DFT results

NbV4Ni (F-43m) was studied in PET-OMat-S (machine-learned potential), where its longitudinal sound speed in the polycrystalline material equals 5.533 km/s, its transverse wave speed c_T in a polycrystalline solid equals 2.313 km/s and its Debye temperature from elastic wave velocities equals 321.7 K.
Within r2SCAN+rVV10, Fe2Ga2Se5 (P-3m1) (on the lattice of Fe2Ga2S5) is found to have a total magnetic moment per atom of 0.82 μB per atom.
Within SevenNet-l3i5 (machine-learned potential), La3Cu4Si4 (I-43m) is found to have a bulk modulus B_0 of 78 GPa.
Within DD-r2SCANH, C3H20Cl2N2O5Pt (P-1) (P = 2 GPa) is found to have a computed minimum vertical band gap of 5.578 eV.
CoAuSn6 (R-3) was studied in SevenNet-0 (machine-learned potential), where its mean atomic volume equals 24.9 A^3/atom.
Within GGA-PBEsol, Ba2InP2 (Cmc21) ((001) in-plane biaxial strain of +0.5%) is found to have an E(ε) − E(0) of 0.219 meV per atom and a mean biaxial stress (tension positive) of 0.250 GPa.
Within GGA-PBEsol, TaRhCoZn (I-4m2) is found to have a mean atomic volume of 13.4 A^3/atom.
Within PET-OMAD-S (machine-learned potential), ordered Ca3As1.5P0.5 (Cm) is found to have a mean atomic volume of 26.6 A^3/atom.
Within vdW-DF3-opt1, TiMo2TaTe8 (P-6m2) is found to have a near-Fermi-level density of states (DOS, window half-width ≈ 0.4 eV) of 0.434 states/eV per atom.
CaLaIr4As4 (P4/mmm) ((001) in-plane biaxial strain of +4.5%) was studied in r²SCAN, where its strain component in the direction normal to (001) equals -5.886 %.
Within HSE, In3Ga3NP4As (P1) ((010) in-plane biaxial strain of -1.5%) is found to have a mean atomic volume of 21.0 A^3/atom.
Within PBEsol+DMFT, La2Ni3MnPb4 (P-4m2) (remark: not the ground state) is found to have a computed electronic band gap of 0.00 eV.
Within GW (G0W0@HSE06), Ba2SBr2 (R-3m) is found to have a computed electronic band gap of 5.38 eV.
Ru3IrGa4 (R-3m) was studied in r²SCAN, where its ρ equals 11.84 g/cc, its mean distance to the closest neighbouring atom equals 2.589 angstrom, its length of lattice vector a equals 4.249 angstrom, its lattice constant c equals 20.84 angstrom and its mean distance d_avg of the 14 nearest atoms from the Ir site equals 2.777 angstrom.
Within PET-OMAD-S (machine-learned potential), Cs3Rb3Bi2 (P3m1) is found to have a mean atomic volume of 52.5 A^3/atom.
Within LDA, Cr3AgSe8 (C2/m) is found to have a near-Fermi-level density of states (DOS, window half-width ≈ 0.4 eV) of 0.425 states/eV per atom, a degree of spin polarisation around E_F of 32.98 % and a largest on-site spin moment of 2.887 Bohr magnetons.
HgCd6S3Se4 (R3m) was studied in r²SCAN (remark: doubtful), where its near-Fermi-level density of states (DOS, window half-width ≈ 0.4 eV) equals 0.249 states/eV per atom.
Within r2SCAN+rVV10, TiMoTaSe6 (P3m1) is found to have a ρ of 6.868 g/cc, a mean distance to the closest neighbouring atom of 2.560 angstrom, a length of lattice vector a of 3.458 angstrom, a lattice constant c of 18.64 angstrom and a mean distance d_avg of the 6 nearest atoms from the Mo site of 2.562 angstrom.
Within OFR2, IrAsS (Pmn21) is found to have a CBM effective mass of 0.53 m₀.
C6H6BFO2 (P21/c) (+2% (010) biaxial strain, out-of-plane dimension fixed) was studied in HSE06+D3, where its mean distance to the closest neighbouring atom equals 1.128 angstrom, its shortest F nearest-neighbour distance equals 1.357 angstrom and its distance from F to its farthest first-shell neighbor equals 1.357 angstrom.
Within GGA-PBEsol, MgCd2Te3 (Cc) (+1% uniaxial deformation along [010], cell otherwise fixed) is found to have a harmonic average of the effective mass of holes over crystal directions of 0.247 m₀, an E(ε) − E(0) of 0.507 meV per atom and a uniaxial tensile stress (negative in compression) of 0.604 GPa.
Within PET-OMat-S (machine-learned potential), Ba5Mg6 (P-6m2) is found to have a C44 of 4.55 GPa, a polycrystalline Poisson's ratio ν (Hill average) of 0.330, a longitudinal sound speed in the polycrystalline material of 2.725 km/s, a transverse wave speed c_T in a polycrystalline solid of 1.374 km/s and a Debye temperature from elastic wave velocities of 133.8 K.
RaSb2O6 (P-31m) ((0001) in-plane biaxial strain of +1.5%) was studied in MGGAC, where its computed electronic band gap equals 3.74 eV.
MnGe2 (P4/mmm) (spins ferromagnetic) was studied in GGA-PBEsol, where its E_form equals -0.10 eV per atom.
Mo2ReSSe5 (Cm) was studied in LDA, where its near-Fermi-level density of states (DOS, window half-width ≈ 0.2 eV) equals 0.542 states/eV per atom.
Within rev-vdW-DF2, YRu2Zn3 (P6/mmm) is found to have a near-Fermi-level density of states (DOS, window half-width ≈ 0.2 eV) of 0.746 states/eV per atom.
Within r²SCAN, Zr4C2PSe (P-6m2) is found to have a near-Fermi-level density of states (DOS, window half-width ≈ 0.2 eV) of 0.358 states/eV per atom, a G_VRH of 119.1 GPa, an isotropic Young's modulus in the Voigt–Reuss–Hill (VRH) scheme of 289.3 GPa, a C11 of 302.9 GPa, a C12 of 87.78 GPa and a C13 of 101.4 GPa.
BNH5Br (Cmc21) was studied in HSE06+D3, where its strong optical absorption onset E_onset at 10 μm⁻¹ equals 7.159 eV, its reflectance (589 nm) equals 5.919 %, its refractive index at a wavelength of 589 nm equals 1.643, its imaginary part of the refractive index at 589 nm equals 0.000, its refractive index at a wavelength of 193 nm equals 1.940 and its imaginary part of the refractive index at 193 nm equals 0.000.
Within PET-OMat-S (machine-learned potential), Pt5PbP (P4/mmm) is found to have a mean atomic volume of 16.8 A^3/atom.
In4N2AsSb (Pmm2) was studied in PET-OMAD-S (machine-learned potential), where its bulk modulus B_0 equals 75 GPa.
Within r²SCAN, MnNiSe2O8 (P-3m1) (remark: not the ground state) is found to have a C44 of 17.61 GPa, a largest on-site spin moment of 4.526 Bohr magnetons, a polycrystalline Poisson's ratio ν (Hill average) of 0.355, a longitudinal sound speed in the polycrystalline material of 5.645 km/s, a transverse wave speed c_T in a polycrystalline solid of 2.673 km/s and a Debye temperature from elastic wave velocities of 383.4 K.
tungsten carbide (I41/amd) was studied in BEEF-vdW, where its near-Fermi-level density of states (DOS, window half-width ≈ 0.2 eV) equals 0.446 states/eV per atom.